{"compound": "orthorhombic Ca8Si11", "space_group": "Imm2", "method": "DFT-r2SCAN", "density of states at the Fermi energy [per eV per atom]": 0.39}
{"compound": "monoclinic Ag2PtBa3", "space_group": "P2/m", "method": "DFT-r2SCAN", "density of states at the Fermi energy [per eV per atom]": 0.63}
{"compound": "orthorhombic Au2Ag2Ba7", "space_group": "Imm2", "method": "DFT-r2SCAN", "density of states at the Fermi energy [per eV per atom]": 0.80}
{"compound": "tetragonal Ga5Sr2Ge3", "space_group": "P-4m2", "method": "DFT-r2SCAN", "density of states at the Fermi energy [per eV per atom]": 0.25}